[PET-OMat-S (machine-learned potential)] Ni7Co2Fe3 in Amm2, #38, neutral carbon interstitial, 24 atoms per supercell, pure elements as reference: E_form = 0.7 eV